compound & case & theory & remark & C 1s core-level shift (CLS) referenced to the C atom with H, O and 2 C neighbors in gas-phase Al(CH3)2(OiPr) [eV] \\
\hline
clean monoclinic HfO₂(001) surface & C atom (in C4H10AlO; bonded to H, O and 2 C) of reacted AlMe2(OiPr) (split into C4H10AlO (on Hf and O) and CH3 (on Hf)), adsorbate coverage of 0.95 per nm² & HSE06 ΔSCF on r2SCAN+rVV10 geometries & not checked against measurements; the surface is metastable, as it has a lower form; other products may be lower & 0.10 \\